Computed values

formula, space group, functional, permittivity at 633 nm (ε1), permittivity at 633 nm (ε2)
orthorhombic Pt1 Sn1 Sr1, Pnma, DFT-r2SCAN, -2.8, 11
orthorhombic Al1 Ge2 Sc2, Immm, DFT-r2SCAN, 2.4, 19
tetragonal Rh1 Ti1, P4/mmm, DFT-r2SCAN, -0.77, 21
MgAg2In2, Pmmn, DFT-r2SCAN, -8.3, 25
orthorhombic Ag1 Ga5, Cmmm, DFT-r2SCAN, -49, 23
rhombohedral Al8 Hf1 Sc3, R3m, DFT-r2SCAN, 0.37, 40
orthorhombic Ag6 Ca1 Ga6, Immm, DFT-r2SCAN, -18, 20
orthorhombic Al1 W1 Zr1, Imma, DFT-r2SCAN, -4.5, 24